First-principles data

TaN [P-6m2], Cd migration by the vacancy mechanism, on Ta's site, paired with a vacancy of Ta by r²SCAN (remark: not checked against measurements; activation energies built on it missed their lab check) => migration energy in the (001) plane 3.84 eV, upper-bound activation energy for migration in three dimensions 4.49 eV, E$_{saddle}$,max (solute hops) − E$_{min}$ (solute–vacancy pair) 1.48 eV